Calculated properties

Ti$_4$AgIn in P4/mmm was studied in DFT-r2SCAN, where its ΔH$_f$ equals -0.1 eV per atom.
Within DFT-PBEsol, AlMo$_4$S$_8$ in F$\bar{4}$3m is found to have a ΔH$_f$ of -0.9 eV per atom.
Within DFT-r2SCAN, PdAuTe$_4$ in P$\bar{3}$m1 is found to have a ΔH$_f$ of -0.2 eV per atom.
LiBiSn$_3$Te$_5$ in R3m was studied in DFT-HSE06, where its ΔH$_f$ equals -0.4 eV per atom.
Within DFT-r2SCAN, TiTa$_3$B$_8$ in P6/mmm is found to have a ΔH$_f$ of -0.8 eV per atom.
CaPt$_3$O$_6$ in Cmmm was studied in DFT-r2SCAN, where its ΔH$_f$ equals -1.2 eV per atom.
Within r2SCAN+U, Ni$_4$(PO$_4$)$_3$ in I$\bar{4}$2d is found to have a ΔH$_f$ of -1.9 eV per atom.
Within r2SCAN+rVV10, TlTaSe$_3$ in Pnma is found to have a ΔH$_f$ of -0.8 eV per atom.
MoNi$_8$ in I4/mmm was studied in DFT-r2SCAN, where its ΔH$_f$ equals 0.0 eV per atom.
HfW$_2$O$_8$ (hafnium tungstate) in C2/c was studied in DFT-r2SCAN, where its ΔH$_f$ equals -2.7 eV per atom.
Within r2SCAN+rVV10, Rb$_3$V$_5$O$_{14}$ in P31m is found to have a ΔH$_f$ of -2.6 eV per atom.
La$_2$Rh in Pnma was studied in DFT-r2SCAN, where its ΔH$_f$ equals -0.6 eV per atom.
Within DFT-r2SCAN, Na$_3$V$_4$O$_{12}$ in P1 is found to have a ΔH$_f$ of -2.3 eV per atom.
Within DFT-r2SCAN, PaSc$_3$Pd$_{12}$ in Im$\bar{3}$m is found to have a ΔH$_f$ of -0.9 eV per atom.
LiCN in Pnma was studied in r2SCANh, where its ΔH$_f$ equals -0.3 eV per atom. In the lab, it shows a formation enthalpy of -121 kJ/mol.
Cd$_4$BeS$_5$ in I$\bar{4}$ was studied in r2SCAN+rVV10, where its ΔH$_f$ equals -0.9 eV per atom.
K$_2$AlF$_5$ (dipotassium pentafluoroaluminate) in P4/mmm was studied in DFT-r2SCAN, where its ΔH$_f$ equals -3.5 eV per atom.
Co$_7$Ni$_2$ in P$\bar{3}$1m was studied in DFT-r2SCAN, where its ΔH$_f$ equals 0.0 eV per atom.
Within DFT-r2SCAN, Gd2(CN2)NBr in Cmmm is found to have a ΔH$_f$ of -1.5 eV per atom.
InSb2Te in P4/mmm was studied in r2SCAN+rVV10, where its ΔH$_f$ equals -0.1 eV per atom.
Ta$_3$Se$_4$ in P6$_3$/m was studied in DFT-r2SCAN, where its ΔH$_f$ equals -0.8 eV per atom.
Within DFT-r2SCAN, NaNi$_4$P$_2$ in P4$_2$/mnm is found to have a ΔH$_f$ of -0.5 eV per atom.
Sm$_5$Ir$_2$Bi in I4/mcm was studied in DFT-r2SCAN, where its ΔH$_f$ equals -0.8 eV per atom.
Cu$_2$Ni$_3$Se$_8$ in C2/m was studied in DFT-PBEsol, where its ΔH$_f$ equals -0.2 eV per atom.
Within DFT-r2SCAN, Ni$_4$SnAs$_3$ in Imm2 is found to have a ΔH$_f$ of -0.3 eV per atom.
Sc$_2$RuAg$_3$ in P4/mmm was studied in DFT-r2SCAN, where its ΔH$_f$ equals -0.4 eV per atom.
Li$_4$Pd$_3$ in I4/mmm was studied in DFT (LDA), where its ΔH$_f$ equals -0.4 eV per atom.
Bi10Se3 in R-3m was studied in r2SCAN+rVV10, where its ΔH$_f$ equals -0.2 eV per atom.
NaAcS$_2$ in R$\bar{3}$m was studied in DFT-HSE06, where its ΔH$_f$ equals -2.0 eV per atom.
Within r2SCAN+U, Ca$_5$CuO$_6$ in C2/m is found to have a ΔH$_f$ of -2.8 eV per atom.
Within r2SCAN+U, beta-NiUO$_4$ is found to have a ΔH$_f$ of -2.7 eV per atom.
Within DFT-HSE06, marcasite-type RuAs2 in Pnnm is found to have a ΔH$_f$ of -0.6 eV per atom.